First-principles data

r2SCAN+U predicts that rhombohedral CaFeSn(PO₄)₃(101̄4) surface (R3c, no. 161) (remark: may be polar) has a surface energy γ of 0.83 J m-2.
r2SCAN+rVV10 predicts that the (0001) surface of CrNbSe4 (P3m1) has a surface energy γ of 0.20 J m-2.